Computed values

[optB86b-vdW on r2SCAN geometries] cubic trimolybdenum silicide (Pm-3n), Co atom occupying a Mo lattice site (Co(Mo)) (remark: not checked against measurements): solution energy (against bulk Co and bulk Mo) = 1.08 eV
[RPBE on r2SCAN geometries] an extra Pd atom in amorphous TiB2, relaxed from the largest voids, mean over sites (remark: the same calculation in r2SCAN missed its lab check; a learned potential made the glass; the glass settled further at some sites; single hops understate the barrier to diffusion): barrier of the easiest single hop = 1.60 eV
[HSE06 ΔSCF on r2SCAN geometries] amorphous In-Ga-Zn oxide (In:Ga:Zn = 1:4:1), In atom (neighbours O at 2.01, 2.05, 2.09, 2.18 and 2.37 Å; nearest metal Ga at 3.20 Å; 2.63 Å from the defect) at interstitial H (charge +1; as a hydroxyl; nearest metals Ga at 2.4 Å, Zn at 2.5 Å, In at 2.6 Å, In at 2.8 Å and Zn at 3.4 Å) (remark: not checked against measurements; a learned potential made the glass; without the cell's charged background, about 0.2 eV higher per unit of positive charge): core-level In 3d binding-energy shift (relative to its element's mean in the defect-free film) = 0.15 eV
[HSE06+D3(BJ)] V_S + F near the interface of amorphous HfO2 on single-layer MoS2, 1.5 Å into the monolayer MoS2 from interface 1 (remark: one site in one model; shallow levels aren't counted): stable charge with the Fermi level at the VBM of monolayer MoS2 = 1 e, stable charge with the Fermi level at the CBM of monolayer MoS2 = -1 e
[harmonic transition-state theory on RPBE//rev-vdW-DF2] the reaction Ru(C6H6)(chd)* + O* → Ru(cyclo[CCHCHCHCHCH])(chd)* + OH* on Ru(10-11), chd: 1,3-cyclohexadiene (remark: an adsorbate's ring lies on the surface, and has nearly left its metal): log10 of the backward rate constant in s⁻¹ (300 °C, per site at unit coverages) = -11.9
[rev-vdW-DF2] BH3* dissociation to BH2* + H* on Br/Mo(321) with 7.2 Br atoms/nm², 1.11 nm² cell: B-H distance in the transition state (breaking bond) = 1.76 Å, magnitude of the transition state's imaginary frequency (rigid slab) = 486 cm-1, net Bader charge on the adsorbate in the transition state = -0.86 e, zero-point correction to the forward barrier = -0.05 eV
[DFT (r2SCAN)] amorphous Ga-Zn oxide (Ga:Zn = 1:1), O atom (bonded to 2 Ga and 1 Zn; 2.20 Å from the defect) at an O vacancy holding one H (charge -1; as H on metal; the missing O was bonded to 2 Ga and 2 Zn; nearest metals Ga at 1.1 Å, Ga at 1.7 Å, Zn at 2.3 Å, Zn at 2.4 Å and Zn at 3.5 Å) (remark: not checked against measurements; a learned potential made the glass; metals trap two of the electrons; without the cell's charged background, about 0.2 eV higher per unit of positive charge; with the core hole its sign may differ): initial-state O 1s binding-energy shift (relative to its element's mean in the defect-free film) = 0.06 eV, initial-state O 1s binding-energy shift (relative to the same atom without the defect) = 0.26 eV
[hybrid DFT (HSE06)] Sr/Hf co-substituted wurtzite AlN with cation-site fractions of 12.5% Sr and 12.5% Hf, stress-free, one quasi-random Al36Sr6Hf6N48 cell (remark: not checked against measurements): lattice constant a = 3.275 Å, lattice constant c = 5.159 Å
[DFT (LDA)] perovskite-type BaTiO3/BaZrO3 superlattice with (111) interfaces, 3 and 1 cation planes in turn, stress-free, space group Cm, pseudocubic axes a ≤ b ≤ c, single domain at 0 K and fixed strain (remark: the same calculation in r2SCAN+rVV10 missed its lab check; functionals give different space groups; seems to include a switch that may be irreversible; the cell is polar, so this may be a frozen ferroelectric's response): permittivity between fields of ±1 MV/cm (normal to the layers) = 219, polarization induced by 1 MV/cm (normal to the layers, in the stiffer sense) = 17.95 μC/cm², energy density stored at 1 MV/cm (normal to the layers, in the stiffer sense) = 8.49 J/cm³, polarization induced by 1 MV/cm (normal to the layers, in the softer sense) = 20.63 μC/cm², energy density stored at 1 MV/cm (normal to the layers, in the softer sense) = 8.48 J/cm³
[DFT (r2SCAN)] a Ga vacancy near the interface of pseudomorphic Al0.5Ga0.5N on GaN(0001), 4.2 Å into the GaN from interface 2, the N face, (000-1), of GaN against Al0.5Ga0.5N, at a site bonded to 4 N (remark: one site in one model; one charge is only metastable; the defect moves or rebonds away from this site; the same calculation in HSE06 missed its lab check): transition level above valence band of GaN (+4/+3) = -0.41 eV
[transition-state theory with Eckart tunneling on ωB97M-V//ωB97X-D3(BJ)] gas-phase abstraction ScCp2Cl + CH3 → ScCp2 + CH3Cl (remark: not checked against measurements): log10 of the rate constant in cm³ molecule⁻¹ s⁻¹ (100 °C, high-pressure limit) = -29.0, log10 of the rate constant in cm³ molecule⁻¹ s⁻¹ (200 °C, high-pressure limit) = -25.8, log10 of the rate constant in cm³ molecule⁻¹ s⁻¹ (300 °C, high-pressure limit) = -23.6, log10 of the rate constant in cm³ molecule⁻¹ s⁻¹ (400 °C, high-pressure limit) = -22.1
[RPBE on r2SCAN+rVV10 geometries] ferroelectric Pca2_1 Hf0.5Zr0.5O2(001) film sandwiched between W(110) electrodes under short-circuit conditions, 8 cation planes thick, ordered alloy, bcc W strained to fit the film, abrupt single-domain model, polarization counted from cubic fluorite, with Mg in place of all the outermost cations and 1 O removed for each outermost cation at its top interface, polarized toward the top interface (remark: not checked against measurements; the film became distorted at an interface): out-of-plane electric field in the film (negative if it opposes the polarization) = 4.5 MV/cm
[DFT-PBEsol] vacancy-compensated Gd-doped Pca2₁ HfO2, Gd on 6.25% of cation sites and vacancies on 1.56% of O sites, (111) film at -2% biaxial strain, one quasi-random Hf30Gd2O63 cell, lowest unconstrained path found for polarization reversal in 32 formula units (remark: not checked against measurements): switching barrier = 36.1 meV per formula unit
[RPBE//rev-vdW-DF2] the reaction SiH2I2* → SiHI2* + H* on Si-terminated PtSi(011) (axes b < a < c) precovered with 3.8 CH2CHCH2 per nm², 1.58 nm² cell (remark: the barrier may be too high, as the path starts above the reactants' lowest state; the layer rearranges into a higher form than its reference, and a lower one may exist): reverse activation barrier from the separately adsorbed products = 1.97 eV, energy of the transition state relative to the gas-phase reactant = 1.74 eV
[rev-vdW-DF2] Rh(cyclo[CCHCHCHCH])(cod)* dissociation on Rh(100) (yielding Rh(cod)* + cyclo[CCHCHCHCH]*), cod: 1,5-cyclooctadiene (remark: this method missed its lab check; an adsorbate's ring lies on the surface, and has nearly left its metal): activation barrier from the adsorbed reactant = 0.63 eV
[harmonic transition-state theory on r2SCAN+rVV10//rev-vdW-DF2] reaction Ir(EtCp)(chd)* → Ir(cyclo[CH2CHCHCHCHCH])(EtCp)* + H* on Ir(111), chd: 1,3-cyclohexadiene (remark: the same calculation in rev-vdW-DF2 missed its lab check on barriers; an adsorbate's ring lies on the surface, and has nearly left its metal): log10 of the backward rate constant in s⁻¹ (300 °C, per site at unit coverages) = -17.6